Ge2AlTaO6 in R-3 (R-3 order with 100% unlike pairs) was studied in vdW-DF2 (remark: doubtful: it includes the strain energy of another functional's geometry), where its enthalpy of formation equals -2.39 eV per atom.
LaHg2Zn in Fm-3m was studied in DFT (LDA), where its enthalpy of formation equals -0.43 eV per atom.
Within DFT (LDA), KScNb2O6 in I-42m is found to have an enthalpy of formation of -2.95 eV per atom.
Pb2Hg5SeTe6 in R3m was studied in BEEF-vdW (remark: doubtful: it includes the strain energy of another functional's geometry), where its enthalpy of formation equals -0.01 eV per atom.
La3Y2AlO9 in P3m1 was studied in BEEF-vdW (remark: doubtful: it includes the strain energy of another functional's geometry), where its enthalpy of formation equals -3.24 eV per atom.
Within DFT-PBEsol, scheelite-type zirconium(IV) silicate is found to have an enthalpy of formation of -3.21 eV per atom. In the lab, ZrSiO4 (phase not stated) shows a formation enthalpy of -2033.4 kJ/mol (298 K).
Within SevenNet-0 (machine-learned potential), SrBi2NbO6 in R3 (remark: doubtful: it relaxed to a cell whose proportions differ from the given one's by over 8%) is found to have an enthalpy of formation of -1.97 eV per atom.
Within DFT-PBEsol, Ca4As2HBr in R3m (R3m order with 30% unlike pairs) (remark: doubtful: the cell's symmetry or starting geometry may have kept it from a lower structure) is found to have an enthalpy of formation of -1.11 eV per atom.
Within MS0, ordered Ga0.625Al0.375As in R3m (R3m order with 38% unlike pairs) (remark: doubtful: it includes the strain energy of another functional's geometry) is found to have an enthalpy of formation of -0.47 eV per atom.
RbNbS3 in Amm2 was studied in PET-OMAD-S (machine-learned potential), where its enthalpy of formation equals -1.03 eV per atom.
Within DFT (LDA), CaLu2O4 in Fd-3m is found to have an enthalpy of formation of -3.75 eV per atom.
Within DFT-PBEsol, K2NbBr4I2 in I4/mmm is found to have an enthalpy of formation of -1.30 eV per atom.
Within SCAN+rVV10, TiNbCo2Si4 in P-4m2 (remark: doubtful: it includes the strain energy of another functional's geometry) is found to have an enthalpy of formation of -0.34 eV per atom.
Within r²SCAN+rVV10, SnTaPt2Se8 in P2/m is found to have an enthalpy of formation of -0.50 eV per atom.
Within DFT-r2SCAN, MnNi6Zn in P-6m2 is found to have an enthalpy of formation of -0.13 eV per atom.
Pd2CoSn in F-43m was studied in rev-vdW-DF2 (remark: doubtful: it includes the strain energy of another functional's geometry), where its enthalpy of formation equals -0.17 eV per atom.